Computed values

At the r²SCAN level, Mg2SnO4 [Imma, #74] shows a formation energy from the elements of -2.4 eV per atom.
At the LDA level, Zr2TeS [Pmc21] shows a formation energy from the elements of -1.3 eV per atom.
At the LDA level, Cs4ZnSb2 [R-3m, #166] shows a formation energy from the elements of -0.5 eV per atom.
At the PBEsol level, Ca2CdSO6 [R-3, #148] shows a formation energy from the elements of -1.9 eV per atom.
At the r2SCAN+rVV10 level, K3RbCl4F4 [Amm2, #38] shows a formation energy from the elements of -2.1 eV per atom.
At the r²SCAN level, Sc5Co4Fe [P4/mmm, #123] shows a formation energy from the elements of -0.2 eV per atom.
According to MS-B86bl, Co5Si [Cmmm, #65] (remark: doubtful: it includes the strain energy of another functional's geometry) has a formation energy from the elements of -0.2 eV per atom.
According to PET-OMAD-S (machine-learned potential), Y2HfN3 [P-3m1, #164] has a formation energy from the elements of -1.9 eV per atom.
At the r2SCAN+rVV10 level, NiGa2S4 [C2/m, #12] shows a formation energy from the elements of -0.8 eV per atom.
At the PET-OMAD-S (machine-learned potential) level, NbTi2Mo5 [I4/mmm, #139] shows a formation energy from the elements of -0.1 eV per atom.
According to AM05, In4AlSb5 [R3m] has a formation energy from the elements of -0.1 eV per atom.
At the r²SCAN level, Ga2Te3 [C2/m] (remark: doubtful: it includes the strain energy of another functional's geometry) shows a formation energy from the elements of -0.3 eV per atom. Experiment gives Ga2Te3 (F-43m) a formation enthalpy of -193 kJ/mol (298 K, calorimetry).
According to PBEsol, Zn3AlO4 [I-42m, #121] has a formation energy from the elements of -1.7 eV per atom.
According to PET-OMAD-S (machine-learned potential), Cd4SnS3Se2 [Imm2, #44] has a formation energy from the elements of -0.5 eV per atom.
According to HSE06, NaCu3SSe [P3m1, #156] has a formation energy from the elements of -0.5 eV per atom.
According to PET-OMat-S (machine-learned potential), NbV2N [C2/m, #12] has a formation energy from the elements of -0.7 eV per atom.